Computed values

Task: estimate the HSEsol result for chalcopyrite GaAlAs2.
Answer: computed VBM–CBM gap 1.97 eV

Q: What does r2SCAN+U give for BeNiAs2O7 (space group P1) (remark: the magnetic order is undecided)?
A: The total magnetic moment per atom is 0.18 μB per atom.

Task: estimate the the bands' velocities (r2SCAN, with PBEsol's spin-orbit correction) result for 211 MAX phase Ta2AlC (spin-orbit: if heavy).
Answer: plasma frequency (r2SCAN, with any SOC correction) 4.85 eV

Task: estimate the r2SCAN+rVV10, from the Fermi surface result for MgGaAl2 (space group P4/mmm).
Answer: directionally averaged Drude plasma energy 9.72 eV

Task: estimate the hybrid DFT (HSE06) result for Ag2BeSiO4 (space group C222_1).
Answer: computed direct band gap 2.88 eV

Task: estimate the DFT (r2SCAN) result for Si2As11 (space group P2/m) (gap: HSE06, wavelength: 589, thickness: 500).
Answer: computed Kane energy EP of the lowest direct interband transition 0.38 eV

Q: What does Boltzmann equation in r2SCAN+rVV10 give for In2AsP (space group P-4m2) (temperature: 300)?
A: The r²SCAN+rVV10 κl,avg at T = 300 K is 38.0 W m-1 K-1, the lattice contribution to the thermal conductivity along the least conducting axis at 300 K, calculated by solving the BTE with the r²SCAN functional is 36.08 W m-1 K-1, the r2SCAN Boltzmann-transport lattice thermal conductivity anisotropy (highest/lowest direction) at 300 K is 1.08, the ⟨Γ/ω⟩ (phonon BTE, r2SCAN, 300 K) is 0.80 % and the ratio of coherence conductivity κc to total lattice thermal conductivity κL at 300 K (BTE with the r2SCAN functional) is 0.00 %.

Task: estimate the Boltzmann equation in the hybrid HSE06 result for BaSnIr2O6 (space group Cmcm) (temperature: 300).
Answer: HSE06-BTE ⟨κl⟩ at 300 K 13.63 W m-1 K-1, κL along the lowest-κL direction (HSE06, 300 K) 2.79 W m-1 K-1, HSE06 anisotropy ratio (max/min) of the lattice thermal conductivity at 300 K 7.2, mode-averaged phonon linewidth normalized by frequency at 300 K with the HSE06 hybrid functional 0.8 % and relative coherence contribution to the lattice thermal conductivity at 300 K (BTE, HSE06) 2.96 %

Task: estimate the DFT (r2SCAN) result for CsHo2Te3 (space group P-3m1).
Answer: vF (rms) 6.15 10⁵ m/s and middle plasma frequency divided by the lowest 5.0

Task: estimate the r2SCAN+D4 result for GaGeSe (space group R-3m).
Answer: computed Kane energy EP of the lowest direct interband transition 2.60 eV

Q: What does hybrid DFT (HSE06) give for GeSb4Te6I2 (space group C2221)?
A: The computed VBM–CBM gap is 0.56 eV.

Q: What does DFT (PBEsol) give for Li2Cu5S5 (space group C2)?
A: The bulk modulus is 86 GPa.